DFT results

| Compound | Symmetry | Theory | Result | lab value |
|---|---|---|---|---|
| olivine ferric phosphate | - | r2SCAN+U | density ρ 3.64 g/cm^3; energy above the lowest-energy combination of other phases -23 meV atom⁻¹ | density = 3.69 g/cm³ (η, crystal structure) |
| Gd2Cu4GeSi3 | P4/mmm | r2SCAN+rVV10 | density ρ 7.59 g/cm^3; energy above the lowest-energy combination of other phases -1 meV atom⁻¹; atomisation energy per atom 4.98 eV atom⁻¹; total DOS at the Fermi energy 0.23 per eV per atom | - |
| KVCl3 | Pnma | r2SCAN+U+rVV10 | density ρ 2.78 g/cm^3; energy above the lowest-energy combination of other phases 22 meV atom⁻¹ | - |
| orthorhombic osmium diboride | - | DFT-PBE | density ρ 12.70 g/cm^3; energy above the lowest-energy combination of other phases -2 meV atom⁻¹; atomisation energy per atom 7.18 eV atom⁻¹; total DOS at the Fermi energy 0.20 per eV per atom | density = 12.83 g/cm³ (orthorhombic, theoretical density from lattice) |
| CePd3Ga2 | P6/mmm | DFT-PBE | density ρ 8.99 g/cm^3; energy above the lowest-energy combination of other phases 42 meV atom⁻¹; atomisation energy per atom 4.18 eV atom⁻¹; total DOS at the Fermi energy 1.93 per eV per atom | - |
| CdBeS2 | F-43m | DFT-r2SCAN | density ρ 3.90 g/cm^3; energy above the lowest-energy combination of other phases 159 meV atom⁻¹; atomisation energy per atom 3.55 eV atom⁻¹ | - |
| lithium tetrafluoroaurate (LiAuF4) | P-42c | DFT-r2SCAN | density ρ 4.13 g/cm^3; energy above the lowest-energy combination of other phases 108 meV atom⁻¹; atomisation energy per atom 3.23 eV atom⁻¹ | - |
| Mg3Fe2H14 | P-4m2 | DFT-r2SCAN | density ρ 2.52 g/cm^3; energy above the lowest-energy combination of other phases 66 meV atom⁻¹; atomisation energy per atom 2.64 eV atom⁻¹ | - |
| Y3Si2O6Cl5 | C2/m | DFT-r2SCAN | density ρ 3.19 g/cm^3; energy above the lowest-energy combination of other phases 2 meV atom⁻¹; atomisation energy per atom 5.91 eV atom⁻¹ | - |
| CsCu2F6 | I41/amd | DFT-r2SCAN | density ρ 4.67 g/cm^3; energy above the lowest-energy combination of other phases -47 meV atom⁻¹; atomisation energy per atom 3.67 eV atom⁻¹; total DOS at the Fermi energy 0.13 per eV per atom | - |
| YMn2PdO6 | Immm | DFT-r2SCAN | density ρ 6.42 g/cm^3; atomisation energy per atom 5.40 eV atom⁻¹; total DOS at the Fermi energy 0.10 per eV per atom | - |
| LaRhI | P-3m1 | vdW-DF-cx | density ρ 6.59 g/cm^3; energy above the lowest-energy combination of other phases 31 meV atom⁻¹; total DOS at the Fermi energy 0.08 per eV per atom | - |